Computed values

(105)-oriented Co₂Fe₃ surface (I4/mmm) by r²SCAN → WF 4.91 eV
Cd₃As₂ (Ia3̄) by r2SCAN+rVV10 → elongation of the Wulff shape 1, flatness of the equilibrium crystal habit 1, proportion of the equilibrium particle surface occupied by the dominant facet type 61 %, surface energy weighted by Wulff facet area fractions 0.542 J m-2, E_form (5 nm NP) -0.028 eV/atom, Wulff crystal sphericity 0.93